Simulation summary

Compound  Symmetry  System  Method  Remark  Result
α-Al$_2$O$_3$ (0001) (hydroxylated, bridging OH: 15.3 nm⁻²)  -  V atom (in C6H14O3V; bonded to 3 O, and to O of the surface) of the adsorbed product of the step O-H* + VO(OiPr)3 → O-VO(OiPr)2* + iPrOH, surface coverage 0.73 nm⁻²  r2SCAN on r2SCAN+rVV10 geometries  the product may have lower forms  Bader charge of V (ground state) 2.20 e
MoC  P-6m2, no. 187  interstitial vanadium atom  r2SCAN  -  Bader charge of V 0.70 e; magnetic moment of V 0 μB; relaxation volume 14.3 Å³; shortest V-C distance 2.17 Å; shortest V-Mo distance 2.25 Å